Formula	Space group	System	Functional	Bond length r(N–Ta) in the defect centre [Å]	net μ$_{spin}$ [Bohr magnetons]
polar orthorhombic hafnium oxide	Pca2$_1$	(N$_{\mathrm{O}}$–Ta$_{\mathrm{Hf}}$) defect complex, q = +1, 3-coordinate O site, point group C1	r2SCAN	1.997	1